Computed values

Within HSE06, HfZrO4 in P-4m2 (on the lattice of HfTiO4) is found to have a computed VBM–CBM gap of 5.93 eV.
PbGeSSe in Pmc2$_1$ (-0.5% biaxial strain in the (010) plane) was studied in GGA-PBEsol, where its largest Pb–ligand distance in the first coordination shell equals 3.553 Å and its strain along the (010) plane normal equals 0.553 %.